First-principles data

Within the study of a defect (r2SCAN+rVV10, against HSE06's band edges), the H interstitial in Rb2US4 (I4/mmm, tetragonal) is found to have a defect formation energy E_f (EF at midgap, most favorable chemical potentials) of 0.28 eV.
Within the study of a defect (r2SCAN, against HSE06's band edges), the H interstitial in Cu2MgSiS4 (Pmn21, orthorhombic) is found to have a defect formation energy E_f (EF at midgap, most favorable chemical potentials) of 1.81 eV.
Interstitial Ar in HfTiO4 (P21212) was studied in the study of a defect (r2SCAN, against HSE06's band edges), where its defect formation energy E_f (EF at midgap, most favorable chemical potentials) equals 6.15 eV and its interstitial E_f at EF = Eg/2 (elemental chemical potential) equals 6.15 eV.
Within the study of a defect (r2SCAN, against HSE06's band edges, with one trapped carrier's self-interaction removed), the F interstitial in Si(CN2)2 (Pn-3m, cubic) is found to have a defect formation energy E_f (EF at midgap, most favorable chemical potentials) of 0.78 eV and an interstitial E_f at EF = Eg/2 (elemental chemical potential) of -2.78 eV.